Computed values

Q: What does the study of a defect in HSE06 (with r²SCAN's lattice and size correction) give for interstitial H in Li4MgGa2SnO8 [P43]?
A: The HSE06 ΔE<sub>form</sub>(H_i, q = +1) at the top of the valence band with the chemical potential taken from H<sub>2</sub> gas is -2.38 eV.

Q: What does the study of a defect in HSE06 (with r²SCAN+rVV10's lattice and size correction) give for interstitial H in Ga5O6N [C2/m]?
A: The HSE06 ΔE<sub>form</sub>(H_i, q = +1) at the top of the valence band with the chemical potential taken from H<sub>2</sub> gas is -2.16 eV.

Task: estimate the the study of a defect in HSE06 (with r²SCAN+rVV10's lattice and size correction) result for interstitial H in Al<sub>2</sub>Ge<sub>5</sub>O<sub>13</sub> [P-1].
Answer: HSE06 ΔE<sub>form</sub>(H_i, q = +1) at the top of the valence band with the chemical potential taken from H<sub>2</sub> gas -2.37 eV